DFT results

[r²SCAN] post-perovskite CaRhO3: mean spins with what they induce (Rh) = 1 μB
[r2SCAN+U] RbAg2FeV2O8 (space group P-3, trigonal): mean spins with what they induce (Fe) = 5 μB
[r2SCAN+U] CaCrP2O7 (space group P-1, triclinic): mean spins with what they induce (Cr) = 4 μB
[r²SCAN] platinum chromium oxide (PtCrO4) (space group I41md, tetragonal): mean spins with what they induce (Cr) = 2 μB